r2SCAN gives tribarium silicate (Ba3SiO5) in I4/mcm an energy above hull of 0.0 meV/atom, a cohesive energy of 5.93 eV/atom and a density of 5.75 g/cm³.
r2SCAN+rVV10 with HSE06 band edges gives a fluorine vacancy defect in BaTe2F10 in C2/c (Wyck. 8f, x/a = 0.17, y/b = 0.1, z/c = 0.46) (remark: further charges may be stable) a transition level above valence band (+1/-1) of 3.88 eV and a transition level below conduction band (+1/-1) of 2.68 eV.
HSE06 predicts that a pair made of tin incorporated on the gallium sublattice and interstitial nitrogen in α-gallium nitride has a net spin moment (charge +2) of 2 μB, a net spin moment (charge +1) of 1 μB and a net spin moment (charge 0) of 0 μB.
r2SCAN+rVV10 predicts that Sn2Te3 in R-3m has a calculated band gap of 0.00 eV.
HSE06 predicts that a pair made of calcium incorporated on the lanthanum sublattice and magnesium incorporated on the aluminum sublattice in rhombohedral perovskite lanthanum aluminate has a net spin moment (charge 0) of 0 μB and a net spin moment (charge -2) of 0 μB.
HSE06 gives Te vacancy in Ga2TeS2 in Cc a transition level above valence band (+2/0) of 0.91 eV, a transition level below conduction band (+2/0) of 1.62 eV, a transition level above valence band (0/-2) of 1.74 eV and a transition level below conduction band (0/-2) of 0.79 eV.
r2SCAN predicts that the (001) face of Ti2BN in Cmcm (Ti2BN termination above Ti2BN) has a tensile surface stress averaged over directions of 2.2 N/m.
r2SCAN predicts that the (001) face of lanthanum copper oxytelluride (LaCuOTe) in P4/nmm (half a layer of Cu termination above Te) has an empty surface states below conduction bottom of 0.53 eV and a tensile surface stress averaged over directions of -1.2 N/m.
r2SCAN predicts that the (101) face of BaYMn2O5 in P4/mmm (half a layer of Ba termination above O) has a surface energy of 1.01 J/m².
r2SCAN+rVV10 with HSE06 band edges predicts that a cadmium vacancy defect in wurtz-kesterite Ag2CdSnS4 has a unpaired electrons (charge 0) of 0.00, a unpaired electrons (charge -1) of 1 and a unpaired electrons (charge -2) of 0.00.
r2SCAN predicts that the (001) surface of Ta2C in Pnma (ending in half a plane of Ta over C, C and 4 Ta) has a surface energy of 3.74 J/m².
r2SCAN predicts that the (110) face of Ba8PtAu2 in C2/m (Ba termination above Ba and Au) has a tensile surface stress averaged over directions of -0.3 N/m.